DFT results

Within mBJ, In2Al8P5Sb5 (Cm) (+1.5% uniaxial strain along [010]) is found to have a mean electron mass of 0.49 electron masses.
Within PBEsol, pseudocubic CdIn2Se4 is found to have a mean electron mass of 0.11 electron masses. In the lab, it shows an electron mass of 0.15 m_e (α, 300 K, thermoelectric power).